Computed values

According to r2SCAN+rVV10, Ba2Sb in I4/mmm has an ε′(633 nm) of 11 and an imaginary dielectric function ε_2(633 nm) of 6.6.